Simulation summary

Calculations on benzotriazole adsorbed on dried amorphous SiO2, with strained, exposed Si and 1.4 free OH per nm² (coverage 0.69 per nm², intact) with ωB97M-V//r2SCAN+rVV10 (remark: the same calculation in r2SCAN+rVV10 missed its lab check; one small patch, and a learned potential made the glass; the surface is metastable, as it has a lower form) yield a ΔE_ads (negative means binding) of -1.72 eV.